First-principles data

With GFN1-xTB (tight binding), we obtain for Bi5 Sb1 Te6 [P3m1, no. 156] ((0001) plane strained biaxially by +0.75%) an energy relative to the unstrained cell of 0.629 meV/atom and a mean in-plane stress, positive in tension of 0.438 GPa.

With MACE-MPA-0 (machine-learned potential), we obtain for C1 Ge1 Si3 [R3m, no. 160] (remark: without LO-TO splitting) a highest zone-center phonon of 605 cm⁻¹.

With GFN1-xTB (tight binding), we obtain for Ge1 Si1 Sn1 [Cm, no. 8] ((100) plane strained biaxially by +0.8%) an energy relative to the unstrained cell of 1.289 meV/atom and a mean in-plane stress, positive in tension of 0.980 GPa.

With DFT-r2SCAN, we obtain for Sc2 Se5 Sn2 [Cm, no. 8] a formation energy of -1.20 eV per atom.

Calculations on Hf2GeSiO8 [I-4m2] (on the lattice of Hf2SnSiO8) with DFT-r2SCAN yield a hole mass (harmonic mean over directions) of 2.577 m_e.

Calculations on Cu2GaAlO4 [P-3m1] (+1% biaxial strain in the (0001) plane) with MACE-MPA-0 (machine-learned potential) yield a lowest optical phonon at the zone centre (negative if imaginary) of 60.70 cm⁻¹.

With PET-OMAD-S (machine-learned potential), we obtain for a two-dimensional crystal of S1 Se1 Sn2 (remark: without LO-TO splitting) a highest zone-center phonon of 265 cm⁻¹.

With r2SCAN+D3(BJ), we obtain for Hf1 Se8 Ti1 Zr2 [P2/m, no. 10] ((100) plane strained biaxially by +1%) a computed smallest direct gap of 0.410 eV.

Calculations on Hg2Sb2Te5 [P-3m1] (P-3m1 order with 43% unlike pairs) with PBE+D3(BJ) yield a computed band gap of 0.00 eV.

Experiment gives unstrained BaTiO3 (Pm-3m) a band gap of 3.41 eV (thermal gap from high-temperature equilibrium conductivity (above 600 C), conductivity minimum vs PO2). Calculations on cubic BaTiO3 [Pm-3m] (+0.8% biaxial strain in the (001) plane) with DFT (LDA) yield a computed band gap of 1.72 eV.

With r2SCAN+rVV10, we obtain for Fe1 Mn1 Ni6 [Cmmm, no. 65] a magnetic moment of 1.35 μB per atom.

With DFT-PBEsol, we obtain for hexagonal InGaO3 [P63/mmc, no. 194] (under uniaxial strain of +1.5% in the [0001] direction, other dimensions fixed) a mean distance to the nearest neighbour of 2.004 Å, a shortest distance from In to its first shell of neighbours of 2.201 Å and a longest distance from In to its first shell of neighbours of 2.201 Å.

With DFT-PBE, we obtain for Ge1 Pt4 Si1 [C2/m, no. 12] a formation energy of -0.52 eV per atom.

With PBE+D3, we obtain for Cu1 O4 Sn2 Zn1 [I4mm, no. 107] a volume of 16.5 Å³ per atom.

Measurements on NbC (Fm-3m) find a bulk modulus of 320 GPa (298 K, isothermal). With DFT-PBEsol, we obtain for B1 NbC a bulk modulus of 321 GPa.

Calculations on Cr1 O12 Os1 W2 [Imm2, no. 44] with BLYP yield a volume of 13.9 Å³ per atom.